Crystal & Space group & Case & Method & Remark & Result \\
\hline
amorphous phase of Al$_2$SiO$_5$ & - & reaction Al-O + H2 → Al-H + H-O of one molecule with one Al-O bond, one bond selected for low TS and product energies, r = 1.7 Å, CN(attacked Al) = 4 O, CN(leaving O) = 2 Al, angle at the leaving atom 126° & r2SCAN+rVV10 & a learned potential made the glass & zero-point correction to the energy of the molecule beside the bond before it reacts (relative to the free gas and the empty glass) 0.13 eV \\
Co monomer on Cu(111) with a quarter of the first-layer atoms replaced by Pb & - & - & r2SCAN+rVV10 & the added element's arrangement is assumed & energy change on exchange with a surface atom -0.721 eV \\
aqueous cleavage of the Hf-O bond of Hf(OH)$_3$-OZr(OH)$_3$ (a cluster model of doped or mixed HfO$_2$) by HCl & - & 1 M pre-complexed etchant, +3 explicit H2O, new metal-ligand bond forms first & B3LYP-D4/C-PCM & this method missed its lab check; the metal has fewer neighbors than in many solids, so may react far more easily than its film; the metal may hold too few waters; ωB97M-V's barriers on metals are below measured ones; forms with a further bridge, which can be much lower, were left out & Gibbs energy rise at 25 °C (between the two points that set ωB97M-V's barrier) 48.7 kJ/mol \\
Ga7AlAs8 & F-43m & Pb on Al's site, an ordered alloy & r2SCAN with HSE06 band edges & spin-orbit coupling matters here, and is left out; this method missed its lab check & transition level above valence band (+1/0) 1.32 eV; transition level below conduction band (+1/0) 0.17 eV \\
tetragonal SrTiO3 & I4/mcm & Ru on Ti's site, charge +1, spin 3/2, about C1 symmetry, nucleus: O with 1 Ru at 1.91 Å, 1 Ti at 2.06 Å and 2 Sr at 2.68 Å, 1.91 Å from the atom with the most spin & r2SCAN on HSE06 geometries & some of the distortion may be the host's own; in a test radical the isotropic part was over 25% off the all-electron value & isotropic ¹⁷O hyperfine coupling a -6.67 MHz; axial ¹⁷O hyperfine coupling b (A∥ = a + 2b) 4.66 MHz \\
amorphous In-Zn oxide (In:Zn = 1:5) & - & O atom (bonded to 1 In and 2 Zn; 2.93 Å from the defect) at interstitial H (charge -1; as H on metal; nearest metals Zn at 1.7 Å, Zn at 1.7 Å, Zn at 2.1 Å, Zn at 2.6 Å and In at 3.1 Å) & HSE06 on r2SCAN geometries & such values missed their lab check; a learned potential made the glass; usually not the lowest form at this charge & quadrupole coupling C_Q of ¹⁷O 4.39 MHz \\
Si(100)-(2×1):H,OH (one of each per dimer, OH at the same end of every dimer in a row) & - & band of the bend of SiH bonded to three Si (4 modes per cell) at the reacting site after the step O-H* + O-MoO2Cl* → (O)2MoO2* + HCl (earlier: MoO2Cl2 binds at O-H and loses Cl as HCl), 1.2 nm² supercell & rev-vdW-DF2 & the product may have lower forms & harmonic wavenumber (intensity-weighted mean) 589 cm-1 \\
a-Ga-Zn-O (cation ratio Ga:Zn = 5:1) & - & Zn atom (bonded to 5 O; 3.85 Å from the defect) at an O vacancy (charge +2; the missing O was bonded to 3 Ga; nearest metals Ga at 1.9 Å, Ga at 2.8 Å, Ga at 2.9 Å, Ga at 3.1 Å and Ga at 3.6 Å) & HSE06 on r2SCAN geometries & such values missed their lab check; a learned potential made the glass; includes a lasting rearrangement of the glass & quadrupole coupling C_Q of ⁶⁷Zn 22.0 MHz \\
β-Si$_3$N$_4$(0001) with 6.0 Si-H and 6.0 NH per nm² & - & etch step (*N)2(*NH)SiH + H2O(g) → (*N)(*NH)SiH(OH) + *NH (H2O breaking the Si-N back bond (to *N)), 1.50 nm² supercell & transition-state theory on r2SCAN+rVV10 & this method missed its lab check on barriers & log10 of the rate of crossing the barrier in s⁻¹ (from the gas at 1 Torr, per free site, 25 °C) -15.7; log10 of the rate of crossing the barrier in s⁻¹ (from the gas at 1 Torr, per free site, 250 °C) -8.2; log10 of the rate of crossing the barrier in s⁻¹ (from the gas at 1 Torr, per free site, 600 °C) -4.1; log10 of the rate constant of crossing the barrier in s⁻¹ (from the adsorbed state, 25 °C) -11.6; log10 of the rate constant of crossing the barrier in s⁻¹ (from the adsorbed state, 250 °C) -1.6; log10 of the rate constant of crossing the barrier in s⁻¹ (from the adsorbed state, 600 °C) 3.7 \\
IrAl & Pm$\bar{3}$m & suspended 2 nm diameter [111]-oriented nanowire, wire stoichiometry Al$_{61}$Ir$_{61}$, 122 atoms in the 1D unit cell & PBEsol on rescaled r2SCAN geometries & not checked against measurements & excess energy over the bulk crystal (0 K) 0.394 eV/atom; excess energy per nominal surface area (0 K) 2.36 J/m² \\
AlN & P6$_3$mc & periodically ordered alloy containing 1 Bi_N per 8 N lattice sites, wurtzite-type, uncharged Al$_8$N$_7$Bi cell in space group P3m1, [0001] tensile loading with all other stresses relaxed to zero & DFT (r2SCAN) & on a k-mesh that may miss the band edges & theoretical band gap (from the highest filled to the lowest empty level, so zero if the guest adds carriers, at 9.4% tensile strain) 0.19 eV; theoretical band gap (from the highest filled to the lowest empty level, so zero if the guest adds carriers, at 10% tensile strain) 0.16 eV \\
outward hopping of P at the Al termination of RuAl(100) & - & 1.4 P atoms/nm², from the most stable site 2.15–4.3 Å below the surface to the most stable surface site & BEEF-vdW on rescaled rev-vdW-DF2 geometries & not checked against measurements; metastable, as a structure with a displaced host atom lies over 1 eV lower; the saddle leads to a state with a displaced host atom; not the effective barrier, as the route passes a lower minimum that would trap the atom & energy of the saddle point relative to the starting site (without zero-point energy) 0.07 eV \\